amorphous oxide with a metal composition of In:Ga:Zn = 4:1:1, In atom (bonded to 5 O; 3.46 Å from the defect) at interstitial H (charge -1; as H on metal; nearest metals Zn at 1.6 Å, In at 2.4 Å, Ga at 2.9 Å, In at 3.0 Å and In at 3.0 Å)
functional: LAK on r²SCAN geometries
remark: such values missed their lab check, which had only other elements; a learned potential made the glass; usually not the lowest form at this charge
¹¹⁵In NQCC (C_Q): -211 MHz

amorphous In-Ga oxide (In:Ga = 1:1), In atom (bonded to 6 O at 2.10 to 2.34 Å), defect-free, quenched sample 7
functional: LAK on r²SCAN geometries
remark: such values missed their lab check, which had only other elements; a learned potential made the glass; the sign means little, as η is near 1
¹¹⁵In NQCC (C_Q): -150 MHz

amorphous oxide with a metal composition of In:Ga:Zn = 5:1:3, In atom (bonded to 5 O at 2.14 to 2.16 Å), non-defective cell, melt-quench realization 5
functional: r²SCAN with semicore states
remark: such values missed their lab check, which had only other elements; a learned potential made the glass
¹¹⁵In NQCC (C_Q): 280 MHz

amorphous oxide with a metal composition of In:Ga:Zn = 2:1:2, In atom (bonded to 5 O; 3.76 Å from the defect) at an O vacancy holding one H (charge -1; as H on metal; the missing O was bonded to 2 In and 2 Zn; nearest metals In at 2.0 Å, Zn at 2.0 Å, In at 2.1 Å, Zn at 2.3 Å and Ga at 3.4 Å)
functional: HSE06 on r²SCAN geometries
remark: such values missed their lab check, which had only other elements; a learned potential made the glass; it may ionize in a larger cell; metals trap two of the electrons, and in HSE06 such forms are almost never as stable as charge +1
¹¹⁵In NQCC (C_Q): 342 MHz

amorphous oxide with a metal composition of In:Ga:Zn = 1:3:2, In atom (bonded to 6 O; 3.80 Å from the defect) at an O vacancy (charge +2; the missing O was bonded to 1 In, 2 Ga and 1 Zn; nearest metals In at 2.0 Å, Ga at 2.3 Å, Zn at 2.4 Å, Ga at 2.4 Å and In at 2.7 Å)
functional: LAK on r²SCAN geometries
remark: such values missed their lab check, which had only other elements; a learned potential made the glass; includes a lasting rearrangement of the glass
¹¹⁵In NQCC (C_Q): 162 MHz

a-InGaO (In:Ga = 1:5), In atom (bonded to 5 O at 2.04 to 2.60 Å), non-defective cell, melt-quench realization 3
functional: LAK on r²SCAN geometries
remark: such values missed their lab check, which had only other elements; a learned potential made the glass; the sign means little, as η is near 1
¹¹⁵In NQCC (C_Q): -203 MHz

amorphous oxide with a metal composition of In:Ga:Zn = 3:2:1, In atom (bonded to 6 O at 2.10 to 2.57 Å), non-defective cell, melt-quench realization 8
functional: LAK on r²SCAN geometries
remark: such values missed their lab check, which had only other elements; a learned potential made the glass
¹¹⁵In NQCC (C_Q): 257 MHz

amorphous In-Ga oxide (In:Ga = 2:1), In atom (bonded to 6 O at 2.17 to 2.45 Å), defect-free, quenched sample 7
functional: LAK on r²SCAN geometries
remark: such values missed their lab check, which had only other elements; a learned potential made the glass; the sign means little, as η is near 1
¹¹⁵In NQCC (C_Q): 195 MHz

a-InGaO (In:Ga = 3:1), In atom (bonded to 6 O at 2.08 to 2.34 Å), non-defective cell, melt-quench realization 6
functional: r²SCAN with semicore states
remark: such values missed their lab check, which had only other elements; a learned potential made the glass
¹¹⁵In NQCC (C_Q): 132 MHz

amorphous oxide with a metal composition of In:Ga:Zn = 3:1:1, In atom (bonded to 5 O; 3.06 Å from the defect) at interstitial H (charge -1; as H on metal; nearest metals Zn at 1.6 Å, Ga at 1.8 Å, In at 3.1 Å, In at 3.3 Å and In at 3.3 Å)
functional: r²SCAN
remark: such values missed their lab check, which had only other elements; a learned potential made the glass; usually not the lowest form at this charge
¹¹⁵In NQCC (C_Q): 232 MHz
η (EFG): 0.69

amorphous In-Ga-Zn oxide (In:Ga:Zn = 5:1:6), In atom (bonded to 6 O; 2.66 Å from the defect) at an O vacancy with one H 3.7 Å away (charge -1; as H on metal; the missing O was bonded to 2 In and 2 Zn; the metals nearest to the vacant site are Zn at 1.8 Å, In at 2.0 Å, Zn at 2.3 Å, In at 2.7 Å and In at 3.4 Å)
functional: r²SCAN
remark: such values missed their lab check, which had only other elements; a learned potential made the glass; it may ionize in a larger cell; metals trap two of the electrons, and in HSE06 such forms are almost never as stable as charge +1
¹¹⁵In NQCC (C_Q): 226 MHz
η (EFG): 0.77

amorphous oxide with a metal composition of In:Ga:Zn = 3:1:2, In atom (bonded to 5 O; 3.98 Å from the defect) at an O vacancy holding one H (charge -1; as H on metal; the missing O was bonded to 1 In and 3 Zn; nearest metals Zn at 1.7 Å, Zn at 1.9 Å, In at 2.0 Å, Zn at 2.1 Å and Zn at 3.3 Å)
functional: HSE06 on r²SCAN geometries
remark: such values missed their lab check, which had only other elements; a learned potential made the glass; it may ionize in a larger cell; metals trap two of the electrons, and in HSE06 such forms are almost never as stable as charge +1
¹¹⁵In NQCC (C_Q): 270 MHz

amorphous In-Ga-Zn oxide (In:Ga:Zn = 1:2:1), In atom (bonded to 6 O at 2.14 to 2.29 Å), defect-free, quenched sample 7
functional: LAK on r²SCAN geometries
remark: such values missed their lab check, which had only other elements; a learned potential made the glass
¹¹⁵In NQCC (C_Q): -141 MHz

amorphous In-Zn oxide (In:Zn = 1:2), In atom (with a share of the trapped electrons; neighbours O at 2.11, 2.17, 2.20 and 2.20 Å; nearest metal Zn at 3.02 Å; 2.08 Å from the defect) at an O vacancy (charge 0; the missing O was bonded to 2 In and 2 Zn; nearest metals Zn at 1.7 Å, In at 2.1 Å, In at 2.1 Å, Zn at 2.7 Å and Zn at 3.3 Å)
functional: LAK on r²SCAN geometries
remark: such values missed their lab check, which had only other elements; a learned potential made the glass; it may ionize in a larger cell
¹¹⁵In NQCC (C_Q): 225 MHz
η (EFG): 0.68

amorphous In$_{2}$O$_{3}$ (a-In$_{2}$O$_{3}$), In atom (bonded to 6 O at 2.05 to 2.25 Å), non-defective cell, melt-quench realization 7
functional: r²SCAN with semicore states
remark: such values missed their lab check, which had only other elements; a learned potential made the glass
¹¹⁵In NQCC (C_Q): 150 MHz

amorphous In-Ga-Zn oxide (In:Ga:Zn = 10:1:1), In atom (bonded to 6 O at 2.05 to 2.40 Å), defect-free, quenched sample 7
functional: LAK on r²SCAN geometries
remark: such values missed their lab check, which had only other elements; a learned potential made the glass
¹¹⁵In NQCC (C_Q): -372 MHz